Relaxed structures from a DFT study of C on Si's site near the interface of Al2O3 on 4H-SiC(0001)

They can include metastable forms and reference structures, such as a clean host or a free molecule. Learned potentials proposed many of the starting structures, and made any amorphous part.

A periodic cell (Al50C76H4O81Si74, charge +2), relaxed in r2SCAN:
285
Lattice="11.0974 0 0 -0.4268 11.0892 0 0.2194 0.2714 24.2736" pbc="T T T"
C 8.169 0.786 0.118
C 10.313 3.064 0.226
C 7.305 3.737 0.213
C 4.275 4.433 0.183
C 6.474 6.654 0.226
C 0.421 8.197 0.201
C 5.572 9.623 0.178
C 0.039 0.08 0.281
C 5.166 1.512 0.312
C 3.414 7.522 0.289
C 8.664 8.902 0.261
C 2.571 10.479 0.282
C 2.207 2.329 0.374
C 1.275 5.222 0.364
C 9.448 5.967 0.424
Si 6.479 0.255 0.792
Si 8.592 2.505 0.798
Si 4.738 6.179 0.776
Si 6.878 8.395 0.802
Si 0.456 1.831 0.888
Si 5.609 3.257 0.853
Si 7.72 5.438 0.902
Si 1.692 7.007 0.873
Si 3.923 9.211 0.924
Si 0.868 9.876 0.887
Si 8.979 10.668 0.871
Si 3.495 1.063 0.997
Si 2.64 4.045 1.006
Si 9.904 7.683 0.987
Si 10.691 4.722 1.054
C 6.46 0.292 2.699
C 8.58 2.509 2.742
C 4.726 6.219 2.711
C 6.892 8.447 2.731
C 3.478 1.046 2.844
C 0.486 1.792 2.78
C 5.601 3.252 2.767
C 2.607 4.019 2.848
C 7.72 5.469 2.788
C 1.739 6.963 2.779
C 9.869 7.7 2.839
C 3.886 9.213 2.8
C 0.898 9.92 2.773
C 8.998 10.662 2.772
C 10.703 4.732 2.885
Si 1.758 0.548 3.423
Si 9.863 1.295 3.402
Si 6.878 1.979 3.399
Si 3.909 2.781 3.445
Si 8.979 4.223 3.435
Si 6.015 4.979 3.394
Si 3.039 5.752 3.423
Si 8.147 7.204 3.409
Si 5.18 7.938 3.373
Si 2.182 8.691 3.417
Si 10.28 9.434 3.421
Si 7.277 10.183 3.411
Si 4.383 10.916 3.449
Si 0.901 3.503 3.464
Si 0.047 6.47 3.463
C 1.787 0.545 5.307
C 9.876 1.301 5.296
C 6.83 1.832 5.344
C 3.892 2.777 5.321
C 0.903 3.507 5.335
C 8.97 4.226 5.317
C 6.018 4.96 5.287
C 3.035 5.739 5.311
C 0.044 6.472 5.335
C 8.135 7.239 5.297
C 5.167 7.931 5.275
C 2.194 8.71 5.303
C 10.259 9.449 5.304
C 7.16 10.295 5.345
C 4.518 10.957 5.365
C 6.445 0.305 5.924
Si 3.511 1.044 5.937
Si 0.488 1.78 5.943
Si 8.55 2.482 5.937
Si 5.609 3.219 5.932
Si 2.609 4.012 5.947
Si 10.699 4.734 5.949
Si 7.71 5.495 5.928
Si 4.743 6.212 5.931
Si 9.848 7.718 5.931
Si 6.843 8.484 5.927
Si 3.928 9.2 5.932
Si 0.889 9.925 5.936
Si 8.96 10.689 5.927
Si 1.759 6.973 5.95
C 6.448 0.301 7.586
C 3.464 1.044 7.805
C 0.484 1.776 7.819
C 8.573 2.523 7.812
C 5.61 3.272 7.805
C 2.613 4.004 7.824
C 10.712 4.736 7.825
C 7.731 5.493 7.804
C 4.746 6.221 7.813
C 1.757 6.954 7.828
C 9.86 7.71 7.802
C 6.869 8.439 7.801
C 3.886 9.174 7.812
C 0.903 9.906 7.812
C 9.006 10.663 7.798
Si 8.119 0.792 8.39
Si 5.185 1.532 8.381
Si 10.281 3.005 8.444
Si 8.57 8.94 8.44
Si 5.594 9.686 8.408
Si 10.718 11.14 8.442
Si 2.191 2.28 8.454
Si 7.308 3.784 8.46
Si 4.322 4.498 8.45
Si 1.323 5.229 8.467
Si 9.432 5.995 8.451
Si 6.449 6.717 8.46
Si 3.461 7.452 8.46
Si 0.467 8.183 8.459
Si 2.604 10.415 8.453
C 8.103 0.781 10.291
C 5.188 1.541 10.258
C 10.271 2.986 10.319
C 4.326 4.488 10.337
C 9.451 6.006 10.316
C 6.458 6.711 10.336
C 0.479 8.165 10.345
C 8.571 8.941 10.308
C 5.588 9.675 10.318
C 2.606 10.423 10.347
C 10.727 11.119 10.319
C 2.202 2.28 10.354
C 7.32 3.804 10.368
C 1.325 5.207 10.366
C 3.455 7.445 10.351
Si 0.481 1.76 10.914
Si 8.551 2.498 10.894
Si 5.624 3.259 10.922
Si 8.992 10.659 10.903
Si 6.411 0.294 10.97
Si 3.498 1.058 10.95
Si 2.625 4.001 10.959
Si 10.687 4.726 10.951
Si 7.782 5.548 11.044
Si 4.764 6.219 10.959
Si 1.752 6.921 10.977
Si 9.856 7.723 10.972
Si 6.873 8.433 10.988
Si 3.887 9.17 10.95
Si 0.909 9.879 10.963
H 0.516 1.718 12.386
H 4.735 6.194 12.448
O 8.428 2.421 12.547
O 10.563 4.68 12.531
O 9.056 10.748 12.532
O 6.192 0.352 12.595
O 3.643 1.148 12.619
O 5.601 3.181 12.586
O 2.768 4.013 12.632
O 1.827 6.873 12.633
O 9.735 7.907 12.617
O 6.895 8.313 12.584
O 3.795 9.268 12.593
O 0.894 9.677 12.6
O 7.978 5.733 12.664
Al 4.266 10.825 13.475
Al 3.999 2.89 13.572
Al 8.089 7.446 13.562
Al 6.904 2.356 13.75
Al 9.366 4.109 13.686
Al 1.985 8.474 13.699
Al 10.161 9.433 13.706
Al 9.565 1.049 13.751
Al 2.555 5.421 13.943
O 10.333 2.623 14.128
O 10.497 11.125 14.389
O 7.963 1.03 14.604
O 5.141 1.936 14.627
O 7.739 3.774 14.574
O 8.677 8.927 14.614
O 2.712 10.137 14.585
O 3.936 4.392 14.726
O 2.872 7.087 14.729
O 2.056 1.71 14.848
O 0.452 8.732 14.774
Al 1.112 11.085 14.862
O 1.261 4.563 14.959
Al 0.712 2.816 15.055
O 9.759 5.239 15.058
O 5.161 10.452 15.123
O 7.612 6.828 15.236
Al 7.925 5.14 15.728
Al 6.69 11.175 15.776
Al 0.135 5.503 15.983
Al 3.828 9.615 16.055
Al 4.746 1.384 16.247
Al 8.142 8.386 16.222
Al 4.446 4.403 16.414
Al 2.846 7.167 16.491
O 10.967 2.388 16.628
O 0.982 6.89 16.646
Al 0.376 8.616 16.602
O 0.598 10.691 16.602
O 6.241 4.387 16.743
O 4.535 8.008 16.816
O 2.311 8.889 16.84
O 6.404 1.379 16.891
O 7.364 10.013 16.904
O 3.476 11.124 17.015
O 4.058 2.783 17.13
O 9.704 8.463 17.143
O 8.873 5.054 17.319
O 3.26 5.538 17.263
Al 0.24 0.944 17.561
O 0.339 4.704 17.633
Al 6.859 2.949 17.678
Al 10.036 3.566 17.745
O 7.297 7.443 17.717
Al 1.928 10.447 17.846
O 8.535 2.608 18.077
Al 5.632 7.779 18.192
O 1.85 1.103 18.383
Al 1.874 5.176 18.398
Al 8.645 6.469 18.358
Al 3.282 2.126 18.573
O 0.576 9.077 18.616
O 9.67 11.214 18.551
Al 7.115 10.313 18.683
O 5.543 9.474 18.898
Al 9.892 9.076 18.957
O 10.633 2.615 19.234
O 2.381 3.566 19.201
O 6.171 3.455 19.347
O 2.703 9.984 19.34
Al 9.156 1.458 19.395
O 9.82 7.243 19.42
O 4.598 1.189 19.478
O 5.361 6.452 19.502
O 7.365 0.812 19.564
O 8.187 9.307 19.612
O 1.691 6.438 19.674
Al 4.307 10.474 19.665
O 8.137 5.506 19.773
Al 1.776 8.423 19.825
Al 6.477 5.108 19.933
Al 1.018 2.833 20.103
Al 5.941 2.036 20.433
O 3.359 8.115 20.633
Al 9.432 6.287 20.918
Al 4.429 6.878 21.027
O 10.201 9.682 20.98
O 1.523 1.364 21.052
O 9.625 1.15 21.201
O 0.689 4.172 21.193
Al 1.511 5.81 21.41
Al 8.502 9.182 21.401
O 4.497 10.332 21.439
Al 11.165 0.253 21.477
O 1.361 9.118 21.52
O 4.435 2.558 21.608
O 3.424 5.472 21.609
O 11.029 6.84 21.738
O 8.281 7.394 21.719
O 7.21 2.336 21.794
O 6.438 5.14 21.783
O 5.711 7.871 21.857
O 9.25 4.689 22.023
Al 3.021 9.331 22.034
O 7.259 10.355 21.974
Al 3.005 1.445 22.113
Al 8.262 0.938 22.366
Al 7.656 3.953 22.51
Al -0.022 8.533 22.499
Al 5.74 9.593 22.479
Al 3.958 4.066 22.606
Al 6.876 6.782 22.562
Al 10.841 4.192 22.724
O 9.347 9.145 23.134
O 2.749 10.967 23.054
O 0.358 0.347 23.151
O 2.617 2.813 23.188
O 1.226 5.252 23.227
O 3.519 8.077 23.158
H 5.351 1.785 23.492
H 9.719 6.286 23.61

A periodic cell (Al50C76H4O81Si74, charge +1, net moment 1 μB), relaxed in HSE06:
285
Lattice="11.0974 0 0 -0.4268 11.0892 0 0.2194 0.2714 24.2736" pbc="T T T"
C 8.177 0.781 0.126
C 10.318 3.068 0.249
C 7.311 3.728 0.228
C 4.284 4.423 0.202
C 6.483 6.637 0.224
C 0.439 8.198 0.21
C 5.586 9.613 0.192
C 0.063 0.079 0.285
C 5.177 1.503 0.341
C 3.434 7.517 0.315
C 8.679 8.898 0.25
C 2.593 10.473 0.293
C 2.218 2.325 0.392
C 1.288 5.226 0.379
C 9.459 5.966 0.434
Si 6.491 0.246 0.801
Si 8.594 2.501 0.809
Si 4.741 6.18 0.78
Si 6.895 8.381 0.783
Si 9.009 10.668 0.844
Si 0.46 1.827 0.891
Si 5.611 3.253 0.866
Si 7.73 5.434 0.905
Si 1.702 7.008 0.878
Si 3.928 9.216 0.936
Si 0.878 9.888 0.886
Si 3.496 1.06 1.01
Si 2.633 4.046 1.011
Si 9.916 7.689 0.986
Si 10.702 4.73 1.066
C 6.491 0.271 2.727
C 4.74 6.215 2.721
C 6.912 8.413 2.698
C 9.043 10.657 2.739
C 0.496 1.793 2.79
C 8.579 2.496 2.77
C 5.607 3.245 2.787
C 7.732 5.454 2.793
C 1.754 6.968 2.788
C 9.886 7.696 2.843
C 3.911 9.224 2.83
C 0.926 9.918 2.78
C 3.492 1.049 2.865
C 2.614 4.022 2.86
C 10.71 4.731 2.899
Si 7.345 10.13 3.339
Si 1.765 0.548 3.421
Si 9.872 1.286 3.396
Si 6.866 1.969 3.404
Si 3.905 2.792 3.445
Si 8.986 4.216 3.44
Si 6.021 4.983 3.391
Si 3.047 5.758 3.42
Si 8.166 7.187 3.399
Si 5.197 7.94 3.362
Si 2.2 8.695 3.421
Si 10.311 9.43 3.409
Si 0.906 3.505 3.465
Si 0.062 6.472 3.464
Si 4.4 10.936 3.455
C 7.466 10.011 5.193
C 1.781 0.551 5.311
C 9.871 1.29 5.297
C 3.885 2.795 5.329
C 0.904 3.508 5.341
C 8.971 4.2 5.324
C 6.024 4.975 5.291
C 3.043 5.749 5.313
C 0.062 6.467 5.34
C 8.17 7.181 5.292
C 5.188 7.946 5.273
C 2.23 8.72 5.313
C 10.326 9.428 5.299
C 6.781 1.82 5.392
C 4.534 11.016 5.408
Si 0.483 1.788 5.943
Si 2.601 4.031 5.948
Si 10.704 4.731 5.949
Si 7.727 5.47 5.929
Si 4.745 6.227 5.929
Si 9.872 7.705 5.925
Si 6.886 8.409 5.915
Si 3.95 9.207 5.948
Si 0.925 9.919 5.938
Si 9.044 10.658 5.918
Si 3.459 1.091 5.953
Si 8.553 2.47 5.955
Si 5.57 3.28 5.95
Si 1.774 6.979 5.95
C 6.157 0.598 6.072
C 6.406 0.354 7.557
C 3.449 1.064 7.814
C 0.474 1.789 7.82
C 8.568 2.542 7.819
C 5.601 3.297 7.815
C 2.608 4.021 7.828
C 10.709 4.748 7.826
C 7.728 5.505 7.805
C 4.743 6.242 7.811
C 1.755 6.966 7.83
C 9.86 7.72 7.798
C 6.867 8.459 7.788
C 3.877 9.19 7.817
C 0.901 9.919 7.814
C 8.996 10.673 7.788
Si 8.121 0.816 8.371
Si 5.14 1.588 8.413
Si 10.282 3.018 8.441
Si 9.434 6.003 8.445
Si 8.573 8.946 8.427
Si 5.581 9.694 8.389
Si 10.715 11.148 8.437
Si 2.176 2.3 8.459
Si 7.309 3.803 8.464
Si 4.313 4.526 8.453
Si 1.319 5.243 8.467
Si 6.45 6.731 8.451
Si 3.458 7.464 8.458
Si 0.467 8.191 8.453
Si 2.596 10.427 8.456
C 8.092 0.794 10.271
C 5.176 1.564 10.268
C 10.263 2.998 10.312
C 4.321 4.509 10.338
C 9.447 6.019 10.311
C 6.454 6.73 10.323
C 3.451 7.465 10.347
C 0.473 8.178 10.339
C 8.567 8.954 10.294
C 5.586 9.697 10.297
C 2.599 10.442 10.347
C 10.72 11.131 10.312
C 2.192 2.298 10.358
C 7.317 3.82 10.368
C 1.318 5.222 10.37
Si 3.482 1.078 10.95
Si 0.466 1.775 10.902
Si 8.543 2.512 10.881
Si 5.62 3.287 10.915
Si 10.672 4.741 10.942
Si 4.758 6.246 10.945
Si 3.882 9.194 10.932
Si 8.982 10.672 10.881
Si 6.401 0.313 10.954
Si 2.618 4.022 10.954
Si 7.773 5.574 11.029
Si 1.745 6.941 10.968
Si 9.846 7.741 10.954
Si 6.867 8.452 10.966
Si 0.898 9.892 10.954
H 0.495 1.727 12.374
H 4.737 6.22 12.433
O 8.429 2.416 12.537
O 10.541 4.669 12.521
O 9.047 10.756 12.51
O 6.186 0.371 12.58
O 3.643 1.17 12.617
O 5.608 3.194 12.58
O 2.78 4.028 12.629
O 7.953 5.767 12.646
O 1.824 6.894 12.624
O 9.726 7.921 12.601
O 6.891 8.336 12.563
O 3.806 9.293 12.573
O 0.888 9.685 12.592
Al 8.072 7.452 13.539
Al 4.262 10.837 13.461
Al 4.026 2.908 13.552
Al 9.553 1.034 13.738
Al 6.907 2.35 13.736
Al 9.377 4.077 13.685
Al 1.975 8.474 13.688
Al 10.143 9.429 13.688
Al 2.552 5.404 13.95
O 10.331 2.597 14.129
O 10.467 11.105 14.389
O 7.953 1.025 14.595
O 5.141 1.943 14.621
O 7.744 3.773 14.558
O 8.667 8.919 14.605
O 2.71 10.114 14.574
O 3.934 4.381 14.73
O 2.862 7.068 14.723
O 0.451 8.76 14.768
O 2.018 1.652 14.87
Al 1.08 11.03 14.864
O 1.261 4.53 14.959
Al 0.705 2.778 15.064
O 9.771 5.199 15.063
O 5.144 10.469 15.121
O 7.632 6.818 15.227
Al 7.953 5.133 15.715
Al 6.683 11.176 15.775
Al 0.142 5.472 15.987
Al 3.813 9.608 16.046
Al 4.741 1.368 16.235
Al 8.146 8.377 16.216
Al 4.441 4.379 16.419
Al 2.834 7.154 16.483
O 10.959 2.376 16.641
O 0.968 6.88 16.619
Al 0.368 8.608 16.599
O 0.578 10.663 16.613
O 6.23 4.361 16.747
O 4.521 8.002 16.817
O 2.299 8.873 16.825
O 6.399 1.376 16.886
O 7.358 10.007 16.894
O 3.466 11.111 17.007
O 4.046 2.759 17.132
O 9.702 8.455 17.146
O 8.878 5.055 17.319
O 3.249 5.523 17.26
Al 0.237 0.929 17.568
O 0.345 4.692 17.639
Al 6.853 2.937 17.692
O 7.29 7.438 17.707
Al 10.037 3.556 17.757
Al 1.923 10.422 17.846
O 8.532 2.612 18.091
Al 5.628 7.775 18.191
O 1.848 1.071 18.383
Al 1.88 5.152 18.413
Al 8.637 6.467 18.36
O 9.658 11.212 18.545
Al 3.275 2.095 18.576
O 0.58 9.057 18.625
Al 7.124 10.303 18.681
O 5.549 9.467 18.893
Al 9.896 9.063 18.971
O 10.634 2.606 19.243
O 2.373 3.538 19.203
O 2.721 9.945 19.321
Al 9.153 1.446 19.402
O 6.166 3.45 19.359
O 9.816 7.233 19.418
O 4.597 1.174 19.485
O 5.358 6.448 19.508
O 7.37 0.801 19.555
O 8.191 9.297 19.614
O 1.7 6.413 19.683
Al 4.312 10.456 19.674
O 8.133 5.507 19.773
Al 1.776 8.415 19.849
Al 6.477 5.105 19.945
Al 1.012 2.828 20.126
Al 5.923 2.039 20.453
O 3.343 8.093 20.668
Al 9.434 6.289 20.925
Al 4.43 6.869 21.047
O 10.205 9.684 20.967
O 1.528 1.361 21.056
O 9.622 1.137 21.207
O 0.686 4.165 21.214
Al 1.514 5.799 21.429
Al 8.513 9.181 21.41
O 4.501 10.305 21.439
Al 11.165 0.246 21.498
O 1.365 9.132 21.531
O 4.429 2.543 21.622
O 3.431 5.457 21.625
O 11.037 6.846 21.73
O 8.284 7.393 21.721
O 7.21 2.329 21.795
O 6.447 5.131 21.786
O 5.721 7.854 21.856
O 9.251 4.692 22.03
O 7.258 10.342 21.98
Al 2.991 1.435 22.145
Al 3.024 9.325 22.067
Al 8.258 0.928 22.376
Al 7.662 3.946 22.525
Al -0.007 8.53 22.521
Al 5.737 9.573 22.495
Al 3.959 4.052 22.633
Al 6.886 6.77 22.566
Al 10.841 4.21 22.753
O 0.411 0.35 23.149
O 9.365 9.142 23.13
O 2.785 10.965 23.073
O 2.63 2.803 23.213
O 1.224 5.26 23.242
O 3.56 8.097 23.189
H 5.362 1.775 23.521
H 9.732 6.281 23.62

A periodic cell (Al50C76H4O81Si74), relaxed in HSE06:
285
Lattice="11.0974 0 0 -0.4268 11.0892 0 0.2194 0.2714 24.2736" pbc="T T T"
C 8.168 0.792 0.13
C 10.315 3.076 0.242
C 7.306 3.741 0.229
C 4.279 4.431 0.2
C 6.478 6.657 0.241
C 0.428 8.205 0.213
C 5.575 9.622 0.194
C 0.043 0.085 0.305
C 5.165 1.514 0.329
C 3.423 7.517 0.304
C 8.667 8.908 0.267
C 2.579 10.476 0.293
C 2.21 2.33 0.391
C 1.282 5.231 0.378
C 9.452 5.974 0.437
Si 6.475 0.261 0.805
Si 8.593 2.513 0.813
Si 4.733 6.188 0.787
Si 6.884 8.404 0.814
Si 0.452 1.834 0.897
Si 5.604 3.26 0.869
Si 7.723 5.447 0.916
Si 1.694 7.013 0.879
Si 3.915 9.214 0.931
Si 0.864 9.895 0.897
Si 8.984 10.676 0.877
Si 3.488 1.065 1.01
Si 2.628 4.051 1.015
Si 9.905 7.697 0.997
Si 10.697 4.737 1.067
C 6.463 0.294 2.708
C 4.732 6.219 2.721
C 6.897 8.45 2.74
C 0.489 1.797 2.79
C 8.584 2.511 2.752
C 5.606 3.254 2.78
C 7.725 5.473 2.8
C 1.744 6.968 2.786
C 9.873 7.706 2.849
C 3.891 9.215 2.81
C 0.904 9.923 2.786
C 9 10.665 2.781
C 3.481 1.048 2.857
C 2.612 4.022 2.859
C 10.709 4.738 2.897
Si 1.76 0.552 3.428
Si 9.866 1.3 3.408
Si 6.878 1.983 3.406
Si 3.908 2.787 3.45
Si 8.983 4.229 3.44
Si 6.016 4.985 3.399
Si 3.041 5.758 3.424
Si 8.15 7.211 3.414
Si 5.179 7.943 3.374
Si 2.183 8.697 3.421
Si 10.284 9.441 3.425
Si 7.279 10.189 3.418
Si 0.905 3.508 3.469
Si 0.052 6.479 3.468
Si 4.382 10.92 3.455
C 1.794 0.548 5.312
C 9.883 1.304 5.302
C 3.897 2.781 5.326
C 0.908 3.509 5.34
C 8.975 4.228 5.322
C 6.025 4.96 5.292
C 3.04 5.743 5.313
C 0.05 6.476 5.341
C 8.14 7.244 5.302
C 5.172 7.933 5.277
C 2.2 8.714 5.31
C 10.262 9.453 5.309
C 6.833 1.825 5.351
C 7.156 10.307 5.354
C 4.53 10.962 5.372
C 6.456 0.302 5.918
Si 3.524 1.045 5.933
Si 0.497 1.78 5.94
Si 8.555 2.48 5.934
Si 5.617 3.216 5.928
Si 2.617 4.014 5.942
Si 10.706 4.734 5.946
Si 7.717 5.495 5.924
Si 4.752 6.212 5.927
Si 1.769 6.975 5.947
Si 9.855 7.718 5.929
Si 6.848 8.488 5.924
Si 3.938 9.204 5.928
Si 0.897 9.926 5.933
Si 8.963 10.69 5.926
C 6.452 0.305 7.578
C 3.468 1.049 7.804
C 0.488 1.78 7.818
C 8.578 2.526 7.811
C 5.616 3.276 7.804
C 2.618 4.009 7.823
C 10.717 4.741 7.824
C 7.736 5.496 7.802
C 4.751 6.226 7.811
C 1.762 6.958 7.828
C 9.865 7.713 7.802
C 6.872 8.442 7.8
C 3.891 9.18 7.811
C 0.908 9.91 7.812
C 9.01 10.666 7.799
Si 8.124 0.79 8.378
Si 5.196 1.531 8.365
Si 2.2 2.282 8.442
Si 10.288 3.005 8.43
Si 7.318 3.784 8.446
Si 4.331 4.5 8.435
Si 9.44 5.994 8.44
Si 6.459 6.718 8.447
Si 3.47 7.456 8.448
Si 0.474 8.184 8.448
Si 8.577 8.939 8.428
Si 5.604 9.69 8.398
Si 2.613 10.418 8.441
Si 10.725 11.139 8.43
Si 1.331 5.231 8.457
C 5.194 1.545 10.25
C 8.106 0.784 10.286
C 2.205 2.286 10.348
C 10.274 2.989 10.307
C 4.334 4.493 10.327
C 9.458 6.009 10.31
C 6.465 6.715 10.326
C 3.46 7.452 10.344
C 0.483 8.169 10.339
C 8.575 8.943 10.3
C 5.594 9.68 10.316
C 2.609 10.431 10.342
C 10.729 11.122 10.31
C 7.329 3.808 10.36
C 1.329 5.211 10.363
Si 3.501 1.07 10.931
Si 0.479 1.766 10.891
Si 8.555 2.502 10.873
Si 5.63 3.265 10.893
Si 2.631 4.009 10.938
Si 10.685 4.73 10.935
Si 4.767 6.227 10.934
Si 3.888 9.181 10.93
Si 0.909 9.887 10.944
Si 8.993 10.663 10.879
Si 6.409 0.303 10.954
Si 7.784 5.557 11.024
Si 1.756 6.929 10.959
Si 9.856 7.731 10.95
Si 6.874 8.437 10.969
H 0.505 1.721 12.366
H 4.739 6.199 12.425
O 8.441 2.419 12.537
O 10.561 4.661 12.516
O 9.062 10.744 12.514
O 6.192 0.366 12.586
O 3.652 1.167 12.609
O 5.621 3.185 12.566
O 2.79 4.023 12.619
O 7.98 5.738 12.649
O 1.835 6.883 12.621
O 9.738 7.91 12.603
O 6.902 8.312 12.569
O 3.789 9.28 12.579
O 0.893 9.686 12.588
Al 4.042 2.913 13.531
Al 8.092 7.437 13.535
Al 4.259 10.838 13.451
Al 9.557 1.038 13.729
Al 6.911 2.345 13.722
Al 9.371 4.081 13.663
Al 1.996 8.483 13.668
Al 10.146 9.435 13.675
Al 2.556 5.41 13.929
O 10.33 2.601 14.13
O 10.462 11.107 14.396
O 7.957 1.023 14.593
O 5.142 1.951 14.619
O 7.744 3.767 14.559
O 8.681 8.91 14.604
O 2.715 10.12 14.578
O 3.939 4.387 14.72
O 2.869 7.073 14.719
O 0.465 8.778 14.764
O 2.012 1.642 14.88
Al 1.076 11.019 14.86
O 1.269 4.53 14.952
Al 0.705 2.777 15.057
O 9.774 5.197 15.055
O 5.142 10.476 15.124
O 7.638 6.814 15.227
Al 7.962 5.129 15.707
Al 6.682 11.182 15.773
Al 0.147 5.471 15.975
Al 3.812 9.613 16.046
Al 4.737 1.37 16.227
Al 8.148 8.378 16.212
Al 4.438 4.38 16.41
Al 2.832 7.157 16.477
O 10.958 2.382 16.64
O 0.964 6.886 16.606
Al 0.368 8.614 16.591
O 0.575 10.661 16.616
O 6.224 4.363 16.749
O 4.521 8.007 16.82
O 2.299 8.875 16.832
O 6.394 1.38 16.885
O 7.358 10.011 16.892
O 3.463 11.115 17.01
O 4.041 2.762 17.127
O 9.702 8.46 17.146
O 8.879 5.058 17.314
O 3.246 5.526 17.258
Al 0.234 0.931 17.562
O 0.346 4.698 17.634
Al 6.847 2.942 17.692
O 7.287 7.443 17.708
Al 10.037 3.562 17.753
Al 1.919 10.426 17.848
O 8.528 2.62 18.089
Al 5.624 7.78 18.197
O 1.843 1.076 18.383
Al 1.879 5.156 18.415
Al 8.631 6.467 18.358
O 9.654 11.223 18.542
Al 3.272 2.097 18.572
O 0.577 9.059 18.631
Al 7.124 10.309 18.68
O 5.547 9.475 18.894
Al 9.893 9.06 18.973
O 10.628 2.619 19.244
O 2.369 3.539 19.203
O 2.713 9.96 19.328
Al 9.149 1.455 19.402
O 6.16 3.458 19.361
O 9.81 7.233 19.416
O 7.368 0.808 19.549
O 4.595 1.18 19.485
O 5.356 6.458 19.517
O 8.192 9.304 19.616
O 1.696 6.418 19.684
Al 4.309 10.46 19.679
O 8.128 5.508 19.77
Al 1.775 8.42 19.85
Al 6.472 5.114 19.953
Al 1.006 2.833 20.129
Al 5.915 2.049 20.458
O 3.352 8.106 20.652
Al 9.427 6.293 20.927
O 10.2 9.691 20.978
O 1.515 1.365 21.066
Al 4.427 6.881 21.063
O 9.613 1.148 21.205
O 0.681 4.173 21.211
Al 1.508 5.807 21.433
Al 8.507 9.188 21.419
O 4.498 10.314 21.445
Al 11.151 0.256 21.51
O 1.362 9.118 21.531
O 4.42 2.552 21.618
O 3.426 5.464 21.621
O 11.027 6.851 21.731
O 8.276 7.398 21.716
O 7.205 2.339 21.795
O 6.446 5.145 21.792
O 5.722 7.868 21.864
O 9.247 4.698 22.026
O 7.253 10.356 21.977
Al 2.987 1.441 22.148
Al 3.018 9.328 22.068
Al 8.256 0.938 22.388
Al 7.658 3.956 22.533
Al -0.017 8.536 22.532
Al 5.738 9.587 22.504
Al 3.949 4.061 22.639
Al 6.884 6.785 22.584
Al 10.838 4.219 22.754
O 9.344 9.141 23.142
O 2.76 10.966 23.067
O 0.361 0.339 23.165
O 2.62 2.811 23.21
O 1.223 5.268 23.238
O 3.542 8.076 23.171
H 5.349 1.79 23.51
H 9.724 6.292 23.622
